{"formula": "a-InZnO (In:Zn = 5:1)", "case": "In atom (bonded to 6 O at 2.07 to 2.43 Å), defect-free quenched configuration #4", "xc": "r2SCAN with semicore states", "remark": "such values missed their lab check, which had only other elements; a learned potential made the glass", "¹¹⁵In quadrupolar coupling constant C_Q [MHz]": 199}
{"formula": "non-crystalline In–Ga–Zn oxide with [In]:[Ga]:[Zn] = 2:3:1", "case": "Ga atom (bonded to 4 O at 1.81 to 1.89 Å), defect-free quenched configuration #6", "xc": "r2SCAN with semicore states", "remark": "such values missed their lab check; a learned potential made the glass", "⁷¹Ga quadrupole coupling constant (C_Q) [MHz]": -24.4}